{"formula": "Cd2ZrTiO4S2", "sg": "I4mm", "xc": "MACE-MPA-0 (machine-learned potential)", "remark": "without LO-TO splitting", "highest optical phonon frequency at Γ [1/cm]": 745}